Simulation summary

Calculations on the surface reaction Co(CO)₃(NO)_ads → Co(CO)₃_ads + NO_ads at the Co/Si-terminated (110) surface of CoSi₂ with optB88-vdW//rev-vdW-DF2 (remark: the same calculation in rev-vdW-DF2 missed its lab check; a bond is so stretched that an adsorbate may be little more than its pieces; a ligand is bound by another atom than usual; the saddle has no imaginary mode on a rigid slab; it probably has a faster way to split; the top lies below the separated reactants or products) yield an Ea from the adsorbed reactant of -0.01 eV.
Calculations on the reaction Y-O + H2 → Y-H + H-O of one molecule with one Y-O bond in glassy Y₂O₃ (one bond chosen for a low-lying TS, d(Y–O) = 2.32 Å, ∠Y–O–Y = 96° and 131° from this bond, 6 O on the attacked Y, 3 Y on the leaving O) with transition-state theory on r²SCAN+rVV10 (remark: not checked against measurements; a learned potential made the glass; other bonds change too; includes the molecule's move from another atom, where it may react more easily; no tunnelling or back reaction) yield a log10 of the attempt frequency in s⁻¹ at 25 °C, including the zero-point energy factor of 13.6, a log10 of the attempt frequency in s⁻¹ at 400 °C, including the zero-point energy factor of 13.1 and a log10 of the attempt frequency in s⁻¹ at 900 °C, including the zero-point energy factor of 12.8.
With harmonic transition-state theory on optB88-vdW//rev-vdW-DF2, we obtain for the surface step SiH₃N(CH₃)₂* → SiH₂N(CH₃)₂* + H* on the Ni termination of δ-Ni₂Si(100) (cell axes b < a < c) covered beforehand with 5.7 CO per nm² (slab cell with a surface area of 1.05 nm²) (remark: the same calculation in rev-vdW-DF2 missed its lab check on clean surfaces' barriers; the layer rearranges into a higher form than its reference, and a lower one may exist; may be too fast, as any rise to the separated fragments isn't counted) a base-10 logarithm of the reaction probability per incident gas molecule at 300 °C, if not blocked by the layer of 0.0.
With optB88-vdW//rev-vdW-DF2, we obtain for the reaction Ir(CH₂CHCH₂)₃* + O* → Ir(CH₂CHCH₂)₂(CH₂CCH₂)* + OH* on Ir(111) precovered with 5.0 O per nm² (slab cell with a surface area of 1.61 nm²) (remark: the same calculation in rev-vdW-DF2 missed its lab check on clean surfaces' barriers) an energy barrier measured from the isolated adsorbed reactants of 0.89 eV.